First-principles data

amorphous InGaZnO_x (In/Ga/Zn molar ratio 2/1/1), O atom (bonded to 3 In and 1 Zn at 2.10 to 2.15 Å), quenched sample no. 7, free of defects; r²SCAN with semicore states (remark: such values missed their lab check; a learned potential made the glass; the sign means little, as η is near 1); C_Q(¹⁷O): 2.60 MHz
amorphous In-Ga-Zn oxide (In:Ga:Zn = 1:3:6), O atom (bonded to 1 In, 1 Ga and 2 Zn at 1.93 to 2.10 Å), defect-free, quenched sample 2; r²SCAN with semicore states (remark: such values missed their lab check; a learned potential made the glass); C_Q(¹⁷O): -2.51 MHz
amorphous InGaZnO_x (In/Ga/Zn molar ratio 3/1/2), O atom (bonded to 1 In, 2 Ga and 1 Zn; 3.76 Å from the defect) at interstitial H (charge +1; as a hydroxyl; nearest metals In at 2.6 Å, In at 2.7 Å, Ga at 2.9 Å, In at 3.0 Å and Ga at 3.1 Å); DFT (r2SCAN) (remark: such values missed their lab check; a learned potential made the glass; the sign means little, as η is near 1); C_Q(¹⁷O): -3.16 MHz; electric-field-gradient (EFG) asymmetry η: 0.95
a-InGaZnO₄ (low density, 5.53 g/cc), O atom (bonded to 1 In, 1 Ga and 2 Zn; 2.61 Å from the defect) at an O vacancy holding one H (charge -1; as H on metal; the missing O was bonded to 3 In and 1 Zn; nearest metals In at 1.7 Å, Zn at 2.0 Å, In at 2.5 Å, In at 2.7 Å and In at 2.8 Å); LAK on r²SCAN geometries (remark: such values missed their lab check; a learned potential made the glass; it may ionize in a larger cell; metals trap two of the electrons, and in HSE06 such forms are almost never as stable as charge +1); C_Q(¹⁷O): -2.97 MHz
amorphous In-Ga mixed oxide with a molar In-to-Ga ratio of 1:1, O atom (bonded to 2 In and 2 Ga at 1.98 to 2.10 Å), quenched sample no. 2, free of defects; LAK on r²SCAN geometries (remark: such values missed their lab check; a learned potential made the glass); C_Q(¹⁷O): -1.75 MHz
amorphous In-Ga mixed oxide with a molar In-to-Ga ratio of 1:2, O atom (bonded to 1 In and 3 Ga at 1.86 to 2.16 Å), quenched sample no. 1, free of defects; LAK on r²SCAN geometries (remark: such values missed their lab check; a learned potential made the glass); C_Q(¹⁷O): 2.48 MHz
amorphous In-Zn mixed oxide with a molar In-to-Zn ratio of 1:1, O atom (bonded to 1 In and 3 Zn; 3.77 Å from the defect) at an O vacancy (charge +2; the missing O was bonded to 3 In and 1 Zn; nearest metals In at 2.1 Å, Zn at 2.5 Å, In at 2.6 Å, In at 2.6 Å and In at 3.5 Å); DFT (r2SCAN) (remark: such values missed their lab check; a learned potential made the glass; includes a lasting rearrangement of the glass); C_Q(¹⁷O): 5.41 MHz; electric-field-gradient (EFG) asymmetry η: 0.28
amorphous InGaZnO_x (In/Ga/Zn molar ratio 3/1/1), O atom (bonded to 2 In and 1 Zn at 1.87 to 2.11 Å), quenched sample no. 3, free of defects; LAK on r²SCAN geometries (remark: such values missed their lab check; a learned potential made the glass); C_Q(¹⁷O): 4.91 MHz